Computed values

DFT (PBEsol) gives Ta4GaB(101) (space group P4/mcc, No. 124) (9.6 Å slab) a density of states within about 0.2 eV of the Fermi level of 0.709 states/eV per atom.

hybrid DFT (HSE06) gives the (111) surface of CoPt3 (space group Pm-3m) (6.6 Å film) a density of states within about 0.2 eV of the Fermi level of 0.565 states/eV per atom, a spin polarisation near the Fermi level of -24.12 % and a largest spin moment on one atom of 2.599 μB.

mBEEF gives SrPd2Al(010) (space group Pmmn, No. 59) (3.4 Å slab) (remark: doubtful) a density of states within about 0.2 eV of the Fermi level of 1.411 states/eV per atom.

DFT (r2SCAN) predicts that PdNi3(11-20) (space group R-3m, No. 166) (6.4 Å slab) has a density of states within about 0.2 eV of the Fermi level of 1.137 states/eV per atom, a spin polarisation near the Fermi level of -75.31 % and a largest spin moment on one atom of 0.966 μB.

vdW-DF3-opt1 gives Au3AgSn3(10-11) (space group R-3, No. 148) (12.9 Å slab) a density of states within about 0.2 eV of the Fermi level of 0.432 states/eV per atom.

WC predicts that Sc2SeS(11-20) (space group R3m, No. 160) (10.9 Å slab) has a density of states within about 0.2 eV of the Fermi level of 0.632 states/eV per atom.

DFT (PBEsol) gives the (101) surface of Ti3MoCo2 (space group P4/mmm) (11.4 Å film) a density of states within about 0.2 eV of the Fermi level of 1.068 states/eV per atom.

hybrid DFT (HSE06) gives the (10-10) surface of LaY2ScIn4 (space group R-3m) (7.6 Å film) a density of states within about 0.2 eV of the Fermi level of 0.426 states/eV per atom.

DFT (r2SCAN) predicts that MoCu5 (space group P4/mmm) has a density of states within about 0.2 eV of the Fermi level of 0.430 states/eV per atom.

DFT-LDA predicts that L10 VIr(101) (13.1 Å slab) has a density of states within about 0.2 eV of the Fermi level of 0.871 states/eV per atom.

DFT (r2SCAN) gives W3Mo2Ni (space group Amm2, No. 38) a density of states within about 0.2 eV of the Fermi level of 0.742 states/eV per atom.

vdW-DF3-opt1 predicts that Ti3MnPd4 (space group P4/mmm) has a density of states within about 0.2 eV of the Fermi level of 0.639 states/eV per atom.

DFT (r2SCAN) gives IrRh3(110) (space group Pmmm, No. 47) (10.9 Å slab) (remark: doubtful) a density of states within about 0.2 eV of the Fermi level of 1.318 states/eV per atom.

OFR2 gives a slab cut parallel to the (10-10) plane of Ca2MgIn6 (≈11-Å-thick layer with the outermost In substituted by Al, indices in the ordered crystal's lattice basis) a density of states within about 0.2 eV of the Fermi level of 0.388 states/eV per atom.

hybrid DFT (HSE06) predicts that RuCoGa2 (space group Fm-3m, No. 225) has a density of states within about 0.2 eV of the Fermi level of 0.230 states/eV per atom and a mean Fermi velocity of 9.340 10⁵ m/s.

r²SCAN+rVV10 gives the (100) surface of La3Fe2B2N3 (space group I4/mmm) (3.6 Å film) a density of states within about 0.2 eV of the Fermi level of 0.417 states/eV per atom, a spin polarisation near the Fermi level of 29.94 % and a largest spin moment on one atom of 2.809 μB.

hybrid DFT (HSE06) gives the (001) surface of ZrCuGe (space group P4/nmm) (13.3 Å film) a density of states within about 0.2 eV of the Fermi level of 0.324 states/eV per atom.

DFT-LDA predicts that ε-Ti2N (space group P42/mnm, No. 136) has a density of states within about 0.2 eV of the Fermi level of 0.496 states/eV per atom.

DFT-LDA gives the (0001) surface of PtCu3 (space group P63/mmc) (8.4 Å film) a density of states within about 0.2 eV of the Fermi level of 0.383 states/eV per atom.

hybrid DFT (HSE06) predicts that Ta3V2Mo3(010) (space group Immm, No. 71) (11.2 Å slab) has a density of states within about 0.2 eV of the Fermi level of 0.741 states/eV per atom.

BEEF-vdW gives Ti6RhCu (space group I4/mmm, No. 139) a density of states within about 0.2 eV of the Fermi level of 0.981 states/eV per atom.

DFT (r2SCAN) gives Ta3VW4(110) (space group P4/mmm, No. 123) (6.7 Å slab) (remark: doubtful) a density of states within about 0.2 eV of the Fermi level of 0.876 states/eV per atom.

HSE12s gives Mn2CoAl2B2(100) (space group Cmmm, No. 65) (5.7 Å slab) a density of states within about 0.2 eV of the Fermi level of 0.280 states/eV per atom, a spin polarisation near the Fermi level of 8.82 % and a largest spin moment on one atom of 3.691 μB.

r²SCAN+D3(BJ) gives a 2D form of VSiTe (space group P4/nmm, No. 129) (2-layer) a density of states within about 0.2 eV of the Fermi level of 0.563 states/eV per atom.

DFT-LDA gives a (110) film of V4WRu (about 8 Å thick, with Os for the outermost Ru) a density of states within about 0.2 eV of the Fermi level of 0.982 states/eV per atom.

DFT-LDA predicts that Cd5S3Se2 (space group Immm) has a density of states within about 0.2 eV of the Fermi level of 0.261 states/eV per atom.

DFT-LDA gives FeNi5(010) (space group Cmmm, No. 65) (5.2 Å slab) (remark: doubtful) a density of states within about 0.2 eV of the Fermi level of 1.130 states/eV per atom and a spin polarisation near the Fermi level of -53.04 %.

optPBE-vdW gives the (110) surface of Ag8Sb (space group I4/mmm) (12.3 Å film) a density of states within about 0.2 eV of the Fermi level of 0.345 states/eV per atom.

DFT-LDA gives La4RuIr(100) (space group Cmmm, No. 65) (18.8 Å slab) a density of states within about 0.2 eV of the Fermi level of 0.701 states/eV per atom.

rev-vdW-DF2 predicts that a 2D form of ScGeTe4 (space group Cmc21, No. 36) (2-layer) has a density of states within about 0.2 eV of the Fermi level of 0.418 states/eV per atom.

AM05 gives LaRhAsO(100) (space group P4/nmm, No. 129) (8.2 Å slab) a density of states within about 0.2 eV of the Fermi level of 0.234 states/eV per atom.

hybrid DFT (HSE06) predicts that ZrAuZn2(110) (space group Fm-3m, No. 225) (9.0 Å slab) (remark: doubtful) has a density of states within about 0.2 eV of the Fermi level of 0.388 states/eV per atom.